Computed values

| Compound | Case | Method | Remark | Result |
|---|---|---|---|---|
| bare W(110) slab | one impact of a neutral 25 eV Ar atom, incident at 90° to the surface plane, undeflected path 0.87 and 0.84 Å from W atoms at the top and 2.1 Å below it, respectively, target temperature 0 K, depth increasing inward from the highest host atom | r2SCAN molecular dynamics | one trajectory, not a mean | E$_k$(slab) after 1.2 fs 0.00 eV; E$_k$(slab) after 7.1 fs 0.00 eV; E$_k$(slab) after 13 fs 0.00 eV; E$_k$(slab) after 19 fs 0.00 eV; E$_k$(slab) after 25.3 fs 0.11 eV; E$_k$(slab) after 30 fs 1.60 eV |
| graphite(0001) slab | one impact of a neutral 48 eV Ar atom, incident along the normal, aimed at a point 0.1 Å from the highest C atom, on a line that passes 0.10 Å from C at the top and 1.36 Å from C at the top, slab at 0 K, depths below the host's highest atom, negative above it | r2SCAN molecular dynamics | one trajectory, not a mean | E$_k$(slab) after 39.2 fs 17.07 eV; E$_k$(slab) after 75 fs 16.16 eV; E$_k$(slab) after 88.9 fs 19.05 eV; E$_k$(slab) after 102.8 fs 16.76 eV; E$_k$(slab) after 128.6 fs 17.81 eV; E$_k$(slab) after 140.9 fs 22.79 eV |
| bare Pt(111) slab | one impact of a neutral 6.8 eV Xe atom, incident at 30° from the normal, on a line that passes 0.41 Å from Pt at the top and 0.81 Å from Pt 2.3 Å below the top, slab at 0 K, depths below the host's highest atom, negative above it | r2SCAN molecular dynamics | one trajectory, not a mean | E$_k$(slab) after 129.6 fs 3.07 eV; E$_k$(slab) after 171.6 fs 2.44 eV; E$_k$(slab) after 207.6 fs 1.76 eV; E$_k$(slab) after 243.6 fs 1.78 eV; E$_k$(slab) after 279.6 fs 1.87 eV; E$_k$(slab) after 321.6 fs 2.14 eV |
| single layer of MoS$_2$ | one impact of a neutral 25 eV H atom, incident along the normal, aimed at a point 0.1 Å from the highest Mo atom, on a line that passes 1.77 Å from S at the top and 1.80 Å from S at the top, slab at 0 K, depths below the host's highest atom, negative above it | r2SCAN molecular dynamics | one trajectory, not a mean | E$_k$(slab) after 53.7 fs 0.49 eV |
| bare Mo(110) slab | one impact of a neutral 15 eV Ar atom, normal incidence, aimed 0.1 Å from the center of the widest gap in the top layer, impact parameters 1.56 and 1.72 Å to two top-layer Mo atoms, slab temperature 0 K, depth measured from the topmost host atom (negative above it) | r2SCAN molecular dynamics | one trajectory, not a mean | E$_k$(slab) after 1.3 fs 0.00 eV; E$_k$(slab) after 8.9 fs 0.00 eV; E$_k$(slab) after 16.6 fs 0.00 eV; E$_k$(slab) after 24.4 fs 0.01 eV; E$_k$(slab) after 32.9 fs 0.12 eV; E$_k$(slab) after 41.6 fs 1.38 eV |
| adsorbate-free monoclinic HfO$_2$($\bar{1}$11) | one impact of a neutral 25 eV H atom, perpendicular impact on a slab at 0 K, lateral offsets of 0.80 Å from O lying 1.2 Å below the uppermost host atom and 1.59 Å from Hf lying 1.2 Å below it, depth negative above that atom | r2SCAN molecular dynamics | one trajectory, not a mean | E$_k$(slab) after 5.7 fs 0.08 eV; E$_k$(slab) after 6.7 fs 0.10 eV; E$_k$(slab) after 13.3 fs 0.10 eV; E$_k$(slab) after 16 fs 0.40 eV; E$_k$(slab) after 19.3 fs 0.89 eV; E$_k$(slab) after 25 fs 0.61 eV |
| bare Cu(111) slab | one impact of a neutral 50 eV Ar atom, normal incidence, impact parameters 0.71 and 1.90 Å to two top-layer Cu atoms, slab at 0 K, depth measured from the topmost host atom, positive inward | r2SCAN molecular dynamics | one trajectory, not a mean | E$_k$(slab) after 24.3 fs 20.45 eV; E$_k$(slab) after 33.5 fs 26.02 eV; E$_k$(slab) after 62.9 fs 26.44 eV; E$_k$(slab) after 77.8 fs 23.26 eV; E$_k$(slab) after 91.1 fs 18.11 eV; E$_k$(slab) after 117.7 fs 13.87 eV |
| Si(100)-(2×1) surface with all dimers doubly occupied by Cl (one per dimer atom) | one impact of a neutral 50 eV Ar atom, incident at 75° from the normal, on a line that passes 1.52 Å from Cl 1.9 Å above the top and 0.90 Å from Cl 1.9 Å above the top, slab at 0 K, depths below the host's highest atom, negative above it | r2SCAN molecular dynamics | one trajectory, not a mean | E$_k$(slab) after 0.8 fs 0.00 eV; E$_k$(slab) after 5 fs 0.00 eV; E$_k$(slab) after 9.2 fs 0.00 eV; E$_k$(slab) after 13.4 fs 0.00 eV; E$_k$(slab) after 17.6 fs 0.00 eV; E$_k$(slab) after 21.7 fs 0.00 eV |